DFT-PBEsol predicts that RaSnF₆ [R3̄, no. 148] has an energy of formation of -3.1 eV/atom.
DFT (r2SCAN) predicts that Cs₃K₂NaP₃H₃ [R3, no. 146] has an energy of formation of -0.4 eV/atom.
optPBE-vdW predicts that Pd₂AuAg₂In₂ [C2/m, no. 12] (remark: doubtful: it includes the strain energy of another functional's geometry) has an energy of formation of -0.2 eV/atom.
optB88-vdW predicts that InGa₂N₂As [P3m1, no. 156] (remark: doubtful: it includes the strain energy of another functional's geometry) has an energy of formation of -0.2 eV/atom.